polar orthorhombic HfO₂ (space group 29) with cation-site Cr at 12.5% and compensating O vacancies on 3.12% of the O sublattice (zero external stress, random alloy modelled by one Hf₂₈Cr₄O₆₂ SQS) was studied in r²SCAN+rVV10, where its average anion off-centring along the polar direction, relative to the fluorite sites equals 0.247 Å.